First-principles data

With hybrid DFT (HSE06), we obtain for an O vacancy with added H and F near the interface of amorphous SiO2 on amorphous InGaZnO4 (at a depth of 5.6 Å in amorphous SiO2 from interface 1) (remark: one site in one model) a total spin magnetization in charge state +2 of 0.00 Bohr magnetons.
With r²SCAN on r²SCAN+rVV10 geometries, we obtain for an F atom (bonded to Mo, and to Mo of the surface; F-Mo 2.14 Å, F-surface Mo 2.03 Å; one of 2 alike) of intact adsorbed MoF6 on clean (110) surface of molybdenum (adsorption density 0.89 nm⁻²) (remark: at best metastable, as a reacted form is lower) a Bader effective charge of fluorine in the ground state of -0.73 e, a Bader charge of F with the core hole (hole charge included) of -0.06 e and a ΔN_Bader of the adsorbate (core-hole state minus ground state, overestimates charge transfer) of 0.45.
With DFT (r2SCAN), we obtain for the (O_C + C_Si) complex in 4H-CSi (P6_3mc) (4H polytype, charge 0, Cs symmetry, atom: the defect's C, with 3 C as neighbours) a largest eigenvalue of the on-site force-constant matrix (all other atoms held fixed) of 25.3 eV/Å², an intermediate principal value of the onsite force-constant tensor Φii (all other atoms clamped) of 24.9 eV/Å² and a smallest eigenvalue of the on-site force-constant matrix with all other atoms held fixed of 7.16 eV/Å².
With DFT-PBEsol, we obtain for TiO2 (rutile) ((111) epilayer at 50% of the pseudomorphic strain on WO2, SG C2/c) (remark: not checked against measurements) a wavenumber of the lowest-lying optic mode at the Brillouin-zone centre (24-atom cell, no LO–TO splitting) of 51 cm-1 and a highest optic-mode wavenumber at the Brillouin-zone centre (cell of 24 atoms, LO–TO splitting omitted) of 781 cm-1.
Calculations on the surface reaction SiI3N(CH3)2_ads → N(CH3)2_ads + SiI3_ads on TaSi2(10-12), Si termination with harmonic transition-state theory on r²SCAN+rVV10//rev-vdW-DF2 (remark: the same calculation in rev-vdW-DF2 missed its lab check on barriers; only an estimate, as no saddle converged; further bonds break past the saddle) yield a log10(kf/s⁻¹) at 200 °C of 10.6, a log10(kf/s⁻¹) at 300 °C of 10.9, a log10(kf/s⁻¹) at 400 °C of 11.1, a log10 of the reverse rate constant in s⁻¹ at 300 °C, per site at unit coverages of -0.5 and a log10 of the probability of reaction per surface impingement from the gas at 300 °C of -0.4.
With r²SCAN+rVV10, we obtain for the reaction OH* + AcOH → OAc* + H2O (AcOH = acetic acid) on β-Si3N4(0001) surface with OH and NH densities of 6.0 and 6.0 nm⁻², respectively (supercell area of 1.50 nm²) (remark: the slab has a lower form) a H–O separation at the saddle point for the bond that forms of 1.20 Å, a Si–O separation at the saddle point for the bond that forms of 2.04 Å, a dTS(O–H) of the bond cleaved in the reaction of 1.21 Å, a dTS(Si–O) of the bond cleaved in the reaction of 1.82 Å, a lower bound on the imaginary frequency of the transition state of 431 cm-1 and a zero-point energy correction to the transition-state energy relative to the separated reactants of -0.06 eV.
Calculations on gaseous ZnO⁻ (doublet, anion of: zinc monoxide) with ωB97X-D3(BJ) yield an E_ZPE of 0.039 eV and a harmonic frequency of 627 cm-1.
Calculations on P on Al's site in wurtzite AlN (P63mc) (charge -3, spin 1/2, about C1 symmetry, nucleus: Al with 4 N at 1.85 to 1.90 Å, 4.67 Å from the atom with the most spin) with hybrid DFT (HSE06) (remark: this charge is never the stable one; the isotropic part lacks core polarization) yield an isotropic hyperfine parameter a for ²⁷Al of 12.1 MHz and a ²⁷Al anisotropic hyperfine constant b (A∥ = a + 2b) of 1.14 MHz.
Calculations on the [Mn(C6H4N3)(H2O)5]⁺ cation in water (octahedral, sextet, ligand bound by 1 ring N; ligand, in any protonation state: benzotriazole) with ωB97M-V/SMD//B3LYP-D4 with 12 explicit outer waters yield a total IAO charge on the outer water molecules of 0.20 e.
Calculations on an O atom (bonded to 3 Ga; to 2 Ga without the defect; 2.72 Å from the defect) at an O vacancy holding one H (charge +1; as H on metal; the missing O was bonded to 1 In and 2 Ga; nearest metals Ga at 1.8 Å, Ga at 2.0 Å, In at 2.5 Å, In at 3.2 Å and Zn at 3.2 Å) in a-InGaZnO4 cooled at a rate of 270 × 10¹² K/s with LAK on r²SCAN geometries (remark: such values missed their lab check; a learned potential made the glass; includes a lasting rearrangement of the glass) yield a ¹⁷O QCC (C_Q) of 5.28 MHz.
With DFT (r2SCAN), we obtain for Cu diffusion via vacancies in RuTi (Pm-3m) (occupying the Ru lattice site, associated with a missing Ru atom) (remark: not checked against measurements) a solute–vacancy binding enthalpy at 0 K (positive when the pair is bound) of 0.04 eV.
With DFT (r2SCAN), we obtain for Co at the coincidence interface of Cu(111) with β-Si3N4(0001) (one solute atom per 0.50 nm², matched at 9:1 surface cells, rotated by 0°, Si3N4 strained by -0.3% and -0.3%) (remark: not checked against measurements; an idealized interface, with no sites tried inside the Si3N4; the conductor would break within itself first; the fracture surfaces are metastable) a solute free-surface segregation energy, Cu fracture surface vs bulk Cu substitutional site (negative if favourable) of 0.02 eV.
With r²SCAN-D4//ωB97X-D3(BJ), we obtain for gaseous BrO2 (name: bromine dioxide) (remark: not checked against measurements) a vertical IP of 10.49 eV, an adiabatic ionisation energy of 10.48 eV, an EA (vertical) of 1.85 eV, an electron affinity E(optimized neutral) − E(optimized anion) of 2.20 eV and a vertical detachment energy (VDE) of the anion of 2.24 eV.
Calculations on a Zn atom (bonded to 4 O; 3.47 Å from the defect) at an O vacancy holding one H (charge +1; as H on metal; the missing O was bonded to 1 In, 1 Ga and 2 Zn; nearest metals Zn at 1.9 Å, Ga at 1.9 Å, In at 2.2 Å, Zn at 2.4 Å and In at 3.4 Å) in amorphous In-Ga-Zn oxide (In:Ga:Zn = 1:1:2) with DFT (r2SCAN) (remark: not checked against measurements; a learned potential made the glass; without the cell's charged background, about 0.2 eV higher per unit of positive charge; with the core hole its sign may differ) yield an initial-state Zn 1s core-level shift (CLS) from the mean Zn binding energy in the defect-free film of -0.10 eV and a Zn 1s BE shift (initial state only, same atom, defective minus pristine) of 0.08 eV.
With r²SCAN+rVV10//rev-vdW-DF2, we obtain for CCCCC(a) → CCCC(a) + C(a), NbSi2(10-12), Si termination (remark: the same calculation in rev-vdW-DF2 missed its lab check; the surface itself rearranges) an energy barrier for the surface reaction from the adsorbed initial state of 1.43 eV.
With DFT (LDA), we obtain for rutile TiO2 with 2 Y for Ti and 1 O vacancy in 8 formula units (lowest arrangement found, (001) film at +2% biaxial strain, space group Imm2, the ideal rutile cell's axes a ≤ b) (remark: not checked against measurements) an a-axis length of 4.798 Å, a unit cell parameter b of 4.798 Å, a unit-cell dimension c of 3.064 Å, a volume per formula unit of 35.08 Å3 and a greatest deviation of any interaxial angle from 90° of 5.9 deg.